First-principles data

[r²SCAN] Al3AsInP2Sb (Amm2, #38), pressurized to 4.5 GPa: longest distance from In to its first shell of neighbours = 2.655 Å, change in volume = -5.552 %
[PBEsol] PdAg2Br6 (P-31m): volume = 24.6 Å³/atom
[r²SCAN] GaAl4N5 (R3m): lattice constant a = 3.108 Å, lattice constant c = 38.07 Å, density = 3.875 g/cm³, mean distance to the nearest neighbour = 1.893 Å, shortest distance from Ga to its first shell of neighbours = 1.925 Å, longest distance from Ga to its first shell of neighbours = 1.960 Å
[HSE06] BIn3P3Sb (Amm2, #38): calculated band gap = 0.99 eV
[r²SCAN] MoRu2Si (P4/mmm, #123): volume = 13.5 Å³/atom
[r2SCAN+D3(BJ)-ATM] Li3Na3Po2Te (Imm2, #44) (remark: doubtful: it includes the strain energy of another functional's geometry): energy of mixing from Na6TePo2 and Li6TePo2 in the Immm structure = 42.89 meV/atom
[HSE12s] Cd3MgS2Te2 (P3m1, #156): calculated smallest direct gap = 1.030 eV, hole mass (harmonic mean over directions) = 0.360 m_e
[LDA] Rb2AuCl (R-3m): volume = 35.1 Å³/atom
[PBEsol] CdInGaTe2S2 (P1), on the lattice of ZnInGaTe2S2 (remark: doubtful): static dielectric constant = 12.5
[r²SCAN] YMn2Sn2 (I4/mmm), on the lattice of YMn2Ge2: mean distance to the nearest neighbour = 2.640 Å, mean distance from the Sn site to its 5 nearest neighbours = 2.522 Å
[HSE06] Cu2S3SiTeZn (Cm, #8): calculated band gap = 1.85 eV
[r2SCAN+D3(BJ)-ATM] As2O8Sr3 (R-3m, #166): highest zone-centre vibration of the computed cell = 879.1 cm⁻¹
[Stillinger-Weber (force field)] S2Se2TeZn5 (R3m, #160), -1.5% (10-10) biaxial strain: lowest optical phonon at the zone centre (negative if imaginary) = 46.48 cm⁻¹
[r²SCAN] Br2CaZn (R-3m, #166), lattice parameters set to CaHgBr2 values (remark: without LO-TO splitting): highest zone-center phonon frequency = 232 cm-1
[PBEsol] BaMg5P4 (P-3m1, #164), uniaxial [1-100] strain of +2.25%, laterally clamped: energy relative to the unstrained cell = 3.352 meV/atom, uniaxial stress, positive in tension = 2.144 GPa
[PET-OMAD-S (machine-learned potential)] chalcopyrite As2MgSn: shear modulus (Hill average) = 20.43 GPa, Young's modulus (Hill average) = 53.79 GPa, elastic constant C11 = 65.90 GPa, elastic constant C12 = 40.12 GPa, elastic constant C13 = 40.43 GPa, elastic constant C33 = 65.83 GPa